Relaxed structures from a DFT study of Cu(vtms) adsorbed on Al/Cu-terminated θ-CuAl2(101)

They can include metastable forms and reference structures, such as a clean host or a free molecule. Learned potentials proposed many of the starting structures, and made any amorphous part.

A slab (Al48C5Cu25H12Si), relaxed in rev-vdW-DF2 with the first 30 atoms held:
91
Lattice="12.0884 0 0 -3.0221 11.6434 0 0 0 25" pbc="T T F"
Al 3.979 2.763 6
Al 10.023 2.763 6
Al 0.957 6.644 6
Al 7.001 6.644 6
Al -2.065 10.525 6
Al 3.979 10.525 6
Cu 0 1.254 6.348
Cu 6.044 1.254 6.348
Cu 3.022 5.135 6.348
Cu 9.066 5.135 6.348
Cu 0 9.016 6.348
Cu 6.044 9.016 6.348
Al 0.957 3.626 6.696
Al 7.001 3.626 6.696
Al 3.979 7.507 6.696
Al 10.023 7.507 6.696
Al 0.957 11.388 6.696
Al 7.001 11.388 6.696
Al 2.065 1.235 7.896
Al 8.11 1.235 7.896
Al -0.957 5.116 7.896
Al 5.088 5.116 7.896
Al 2.065 8.997 7.896
Al 8.11 8.997 7.896
Cu 3.022 3.607 8.244
Cu 9.066 3.607 8.244
Cu 0 7.488 8.244
Cu 6.044 7.488 8.244
Cu 3.022 11.369 8.244
Cu 9.066 11.369 8.244
Al 5.04 2.072 8.61
Al 11.127 2.081 8.618
Al 2.05 5.972 8.591
Al 8.103 5.965 8.589
Al -0.962 9.847 8.595
Al 5.064 9.84 8.59
Al 7.006 11.323 9.746
Al 0.968 3.581 9.763
Al 7.011 3.57 9.767
Al 3.997 7.448 9.768
Al 10.051 7.437 9.761
Al 0.96 11.345 9.798
Cu 9.051 2.044 10.147
Cu 6.061 5.939 10.145
Cu 3.003 9.812 10.147
Cu 9.053 9.797 10.141
Cu 2.98 2.066 10.224
Cu 0.004 5.916 10.153
Al 4.028 4.452 10.342
Al 0.97 0.49 10.505
Al 7.003 0.496 10.518
Al 10.033 4.381 10.49
Al 0.99 8.241 10.487
Al 7.006 8.261 10.504
Al 5.054 2.048 11.63
Al 11.108 1.997 11.643
Al -0.986 9.718 11.603
Al 5.039 9.761 11.647
Al 1.996 5.878 11.725
Al 8.075 5.879 11.655
Cu 9.092 0.428 12.028
Cu -0.009 4.29 12.022
Cu 3.057 8.18 12.029
Cu 9.09 8.18 12.024
Cu 3.029 0.383 12.1
Cu 6.095 4.328 12.066
Al 4.697 6.402 12.339
Al 7.684 10.261 12.313
Al 7.734 2.526 12.353
Al -1.358 6.386 12.359
Al 1.658 10.213 12.354
Al 1.69 2.548 12.471
Cu 3.606 4.127 12.696
H 3.199 0.896 14.13
C 2.364 1.635 14.147
C 2.971 3.051 14.314
H -2.451 10.53 14.419
H 11.019 1.55 14.655
H 3.953 3.026 14.815
H 2.302 3.714 14.885
H -0.354 2.989 15.418
C -2.001 10.819 15.383
Si 1.226 1.038 15.529
C -0.449 1.894 15.499
H -1.029 10.305 15.459
H -2.653 10.427 16.179
H 11.085 1.675 16.426
H 3.071 0.961 17.217
C 2.075 1.428 17.167
H 2.205 2.511 17.309
H 1.483 1.048 18.014

A slab (Al48C5Cu25H12Si), relaxed in rev-vdW-DF2 with the first 30 atoms held:
91
Lattice="12.0884 0 0 -3.0221 11.6434 0 0 0 25" pbc="T T F"
Al 3.979 2.763 6
Al 10.023 2.763 6
Al 0.957 6.644 6
Al 7.001 6.644 6
Al -2.065 10.525 6
Al 3.979 10.525 6
Cu 0 1.254 6.348
Cu 6.044 1.254 6.348
Cu 3.022 5.135 6.348
Cu 9.066 5.135 6.348
Cu 0 9.016 6.348
Cu 6.044 9.016 6.348
Al 0.957 3.626 6.696
Al 7.001 3.626 6.696
Al 3.979 7.507 6.696
Al 10.023 7.507 6.696
Al 0.957 11.388 6.696
Al 7.001 11.388 6.696
Al 2.065 1.235 7.896
Al 8.11 1.235 7.896
Al -0.957 5.116 7.896
Al 5.088 5.116 7.896
Al 2.065 8.997 7.896
Al 8.11 8.997 7.896
Cu 3.022 3.607 8.244
Cu 9.066 3.607 8.244
Cu 0 7.488 8.244
Cu 6.044 7.488 8.244
Cu 3.022 11.369 8.244
Cu 9.066 11.369 8.244
Al 5.069 2.075 8.599
Al 11.123 2.085 8.592
Al 2.045 5.963 8.587
Al 8.096 5.964 8.591
Al -0.984 9.839 8.592
Al 5.073 9.843 8.597
Al 0.945 11.325 9.732
Al 0.978 3.566 9.764
Al 7.007 3.563 9.75
Al 3.987 7.44 9.754
Al 10.033 7.447 9.76
Al 7.018 11.339 9.771
Cu 9.062 2.046 10.132
Cu 6.03 5.929 10.141
Cu 3.007 9.797 10.131
Cu 3.02 2.041 10.166
Cu -0.015 5.92 10.151
Cu 9.047 9.805 10.151
Al 7.044 0.515 10.419
Al 0.939 0.503 10.494
Al 3.986 4.376 10.516
Al 10.03 4.383 10.5
Al 0.962 8.246 10.495
Al 7.008 8.256 10.516
Al 5.035 2.007 11.712
Al 11.067 1.999 11.663
Al 2.018 5.868 11.656
Al 8.065 5.879 11.656
Al -1.009 9.754 11.65
Al 5.035 9.766 11.658
Cu 2.992 0.419 12.02
Cu 0.012 4.304 12.037
Cu 6.064 4.322 12.021
Cu 3.035 8.182 12.022
Cu 9.086 8.184 12.036
Cu 9.082 0.434 12.06
Al 7.801 2.624 12.294
Al -1.358 6.401 12.346
Al 4.685 6.407 12.337
Al 1.632 10.282 12.268
Al 7.721 10.287 12.345
Al 1.629 2.501 12.352
Cu 6.655 0.373 12.902
H 4.686 3.324 14.44
H 4.333 10.108 14.602
C 4.253 11.184 14.794
H 2.148 11.146 14.943
H 8.216 0.049 15.02
C 6.055 0.152 15.011
H 3.509 2.193 15.157
H 7.721 3.126 15.19
C 4.407 2.796 15.366
Si 5.805 1.732 16.02
H 4.134 3.56 16.113
C 7.406 2.702 16.156
H 8.231 2.084 16.543
H 7.268 3.544 16.852
H 4.393 0.484 17.669
C 5.315 1.082 17.721
H 6.105 0.449 18.15
H 5.133 1.919 18.414

A slab (Al48C5Cu25H12Si), relaxed in rev-vdW-DF2 with the first 30 atoms held:
91
Lattice="12.0884 0 0 -3.0221 11.6434 0 0 0 25" pbc="T T F"
Al 3.979 2.763 6
Al 10.023 2.763 6
Al 0.957 6.644 6
Al 7.001 6.644 6
Al -2.065 10.525 6
Al 3.979 10.525 6
Cu 0 1.254 6.348
Cu 6.044 1.254 6.348
Cu 3.022 5.135 6.348
Cu 9.066 5.135 6.348
Cu 0 9.016 6.348
Cu 6.044 9.016 6.348
Al 0.957 3.626 6.696
Al 7.001 3.626 6.696
Al 3.979 7.507 6.696
Al 10.023 7.507 6.696
Al 0.957 11.388 6.696
Al 7.001 11.388 6.696
Al 2.065 1.235 7.896
Al 8.11 1.235 7.896
Al -0.957 5.116 7.896
Al 5.088 5.116 7.896
Al 2.065 8.997 7.896
Al 8.11 8.997 7.896
Cu 3.022 3.607 8.244
Cu 9.066 3.607 8.244
Cu 0 7.488 8.244
Cu 6.044 7.488 8.244
Cu 3.022 11.369 8.244
Cu 9.066 11.369 8.244
Al 5.052 2.074 8.606
Al 11.134 2.079 8.625
Al 2.054 5.975 8.591
Al 8.102 5.965 8.593
Al -0.959 9.848 8.595
Al 5.069 9.841 8.595
Al 0.974 3.589 9.752
Al 7.011 3.574 9.765
Al 3.997 7.444 9.775
Al 10.049 7.443 9.765
Al 0.953 11.347 9.811
Al 7.012 11.318 9.755
Cu 9.06 2.04 10.143
Cu 6.051 5.937 10.144
Cu 3.005 9.815 10.148
Cu 9.055 9.794 10.136
Cu 2.998 2.052 10.18
Cu 0.001 5.924 10.151
Al 4.017 4.429 10.387
Al 0.966 0.49 10.488
Al 7.009 0.495 10.525
Al 10.021 4.383 10.486
Al 0.986 8.251 10.49
Al 7.008 8.265 10.513
Al 5.056 2.036 11.638
Al -0.993 9.731 11.616
Al 5.052 9.768 11.649
Al 11.121 1.994 11.669
Al 2.005 5.878 11.721
Al 8.065 5.883 11.659
Cu 9.104 0.431 12.033
Cu -0.027 4.294 12.001
Cu 3.058 8.188 12.033
Cu 9.092 8.186 12.033
Cu 2.988 0.414 12.129
Cu 6.093 4.324 12.07
Al 7.764 2.548 12.335
Al 4.701 6.401 12.34
Al 1.654 10.241 12.344
Al 7.725 10.287 12.336
Al 1.751 2.607 12.354
Al -1.368 6.382 12.356
Cu 3.668 4.112 12.808
C 2.346 1.528 14
H 3.218 0.912 14.273
C 2.657 3.045 14.264
H 1.473 1.139 14.544
H 1.713 3.567 14.53
H 6.06 2.951 14.958
H 5.298 1.378 15.291
H 4.665 5.583 15.474
C 5.393 2.416 15.65
Si 3.731 3.281 15.812
H 3.021 5.657 16.149
C 3.975 5.108 16.188
H 5.888 2.376 16.634
H 2.617 1.416 17.068
C 2.778 2.492 17.235
H 4.395 5.238 17.198
H 1.791 2.964 17.363
H 3.329 2.605 18.181

A slab (Al48C5Cu25H12Si), relaxed in rev-vdW-DF2 with the first 30 atoms held:
91
Lattice="12.0884 0 0 -3.0221 11.6434 0 0 0 25" pbc="T T F"
Al 3.979 2.763 6
Al 10.023 2.763 6
Al 0.957 6.644 6
Al 7.001 6.644 6
Al -2.065 10.525 6
Al 3.979 10.525 6
Cu 0 1.254 6.348
Cu 6.044 1.254 6.348
Cu 3.022 5.135 6.348
Cu 9.066 5.135 6.348
Cu 0 9.016 6.348
Cu 6.044 9.016 6.348
Al 0.957 3.626 6.696
Al 7.001 3.626 6.696
Al 3.979 7.507 6.696
Al 10.023 7.507 6.696
Al 0.957 11.388 6.696
Al 7.001 11.388 6.696
Al 2.065 1.235 7.896
Al 8.11 1.235 7.896
Al -0.957 5.116 7.896
Al 5.088 5.116 7.896
Al 2.065 8.997 7.896
Al 8.11 8.997 7.896
Cu 3.022 3.607 8.244
Cu 9.066 3.607 8.244
Cu 0 7.488 8.244
Cu 6.044 7.488 8.244
Cu 3.022 11.369 8.244
Cu 9.066 11.369 8.244
Al 5.069 2.079 8.595
Al 11.129 2.085 8.595
Al 2.03 5.955 8.606
Al 8.112 5.96 8.625
Al 5.08 9.846 8.593
Al -0.968 9.856 8.591
Al 0.953 3.584 9.811
Al 7.012 3.555 9.755
Al 3.989 7.455 9.764
Al 10.04 7.47 9.752
Al 0.975 11.325 9.775
Al 7.027 11.323 9.765
Cu 9.055 2.031 10.136
Cu 3.005 2.052 10.148
Cu 6.039 5.921 10.143
Cu 3.029 9.818 10.144
Cu -0.024 5.933 10.18
Cu 9.068 9.805 10.151
Al 0.995 8.31 10.387
Al 0.986 0.488 10.49
Al 7.009 0.502 10.513
Al 3.988 4.376 10.525
Al 10.033 4.371 10.487
Al 7 8.264 10.486
Al 5.052 2.005 11.649
Al 11.096 1.968 11.615
Al 2.035 5.917 11.636
Al 8.1 5.875 11.669
Al -1.017 9.759 11.722
Al 5.043 9.763 11.659
Cu 3.058 0.425 12.033
Cu 9.093 0.423 12.033
Cu 6.082 4.312 12.033
Cu 9.04 8.175 12.002
Cu -0.033 4.295 12.129
Cu 3.071 8.204 12.07
Al 1.654 2.478 12.343
Al 7.725 2.524 12.336
Al 4.743 6.429 12.334
Al 1.679 10.281 12.342
Al -1.27 6.488 12.353
Al 7.698 10.263 12.356
Cu 0.645 7.993 12.808
C -0.674 5.404 13.997
H 0.196 4.786 14.273
C -0.363 6.92 14.264
H 10.539 5.015 14.54
H -1.305 7.441 14.535
H 3.062 6.913 14.957
H 2.33 5.309 15.188
H 1.589 9.479 15.487
C 2.401 6.325 15.611
Si 0.721 7.149 15.805
C 0.929 8.974 16.209
H -0.039 9.499 16.204
H 2.888 6.237 16.596
H -0.324 5.234 17.044
C -0.199 6.313 17.224
H 1.371 9.096 17.212
H -1.2 6.749 17.363
H 0.355 6.433 18.168

A slab (Al48C5Cu25H12Si), relaxed in rev-vdW-DF2 with the first 30 atoms held:
91
Lattice="12.0884 0 0 -3.0221 11.6434 0 0 0 25" pbc="T T F"
Al 3.979 2.763 6
Al 10.023 2.763 6
Al 0.957 6.644 6
Al 7.001 6.644 6
Al -2.065 10.525 6
Al 3.979 10.525 6
Cu 0 1.254 6.348
Cu 6.044 1.254 6.348
Cu 3.022 5.135 6.348
Cu 9.066 5.135 6.348
Cu 0 9.016 6.348
Cu 6.044 9.016 6.348
Al 0.957 3.626 6.696
Al 7.001 3.626 6.696
Al 3.979 7.507 6.696
Al 10.023 7.507 6.696
Al 0.957 11.388 6.696
Al 7.001 11.388 6.696
Al 2.065 1.235 7.896
Al 8.11 1.235 7.896
Al -0.957 5.116 7.896
Al 5.088 5.116 7.896
Al 2.065 8.997 7.896
Al 8.11 8.997 7.896
Cu 3.022 3.607 8.244
Cu 9.066 3.607 8.244
Cu 0 7.488 8.244
Cu 6.044 7.488 8.244
Cu 3.022 11.369 8.244
Cu 9.066 11.369 8.244
Al 5.083 2.081 8.618
Al 11.084 2.072 8.61
Al 2.059 5.965 8.589
Al 8.094 5.972 8.591
Al -0.981 9.84 8.59
Al 5.082 9.847 8.595
Al 0.962 11.323 9.746
Al 0.967 3.57 9.767
Al 7.012 3.581 9.763
Al 4.008 7.436 9.762
Al 10.041 7.448 9.768
Al 7.005 11.345 9.798
Cu 3.007 2.044 10.147
Cu 0.017 5.939 10.145
Cu 3.009 9.797 10.141
Cu 9.047 9.812 10.147
Cu 9.024 2.066 10.225
Cu 6.048 5.916 10.153
Al 10.072 4.452 10.342
Al 0.959 0.496 10.518
Al 7.015 0.49 10.505
Al 3.99 4.381 10.49
Al 7.035 8.241 10.488
Al 0.962 8.26 10.504
Al 5.064 1.997 11.643
Al 11.099 2.048 11.63
Al 5.059 9.718 11.603
Al -1.005 9.761 11.647
Al 2.031 5.879 11.655
Al 8.04 5.877 11.726
Cu 3.048 0.428 12.028
Cu 6.036 4.29 12.023
Cu 3.047 8.18 12.024
Cu 9.101 8.18 12.028
Cu 9.075 0.382 12.099
Cu 0.051 4.328 12.066
Al -1.347 6.402 12.339
Al 1.64 10.261 12.313
Al 1.69 2.526 12.354
Al 4.686 6.386 12.359
Al 7.704 10.213 12.354
Al 7.733 2.547 12.474
Cu 9.651 4.125 12.696
H 9.236 0.89 14.131
C 8.409 1.637 14.15
C 9.026 3.047 14.316
H 3.568 10.556 14.42
H 4.979 1.597 14.672
H 10.011 3.015 14.81
H 8.365 3.714 14.893
H 5.715 3.022 15.439
C 4.018 10.835 15.387
Si 7.271 1.051 15.536
C 5.606 1.928 15.515
H 4.983 10.307 15.464
H 3.358 10.45 16.179
H 5.052 1.712 16.443
H 9.123 0.949 17.215
C 8.132 1.427 17.171
H 8.275 2.508 17.314
H 7.539 1.052 18.019
